{"formula": "NaU2Hf4P7", "sg": "#12", "xc": "DFT (r2SCAN)", "remark": "the magnetic order is undecided", "maximum magnetic moment on an individual atom [Bohr magnetons]": 2.09, "magnetization [T]": 0.07, "unsigned degree of spin polarisation at EF [%]": 30, "FM stabilisation energy against the most favourable competing order [meV per magnetic atom]": 0.0}
{"formula": "Rb2HgH4", "sg": "P21/m", "xc": "DFT (r2SCAN)", "mass density [g/cm^3]": 3.84, "cohesive energy [eV atom⁻¹]": 1.78}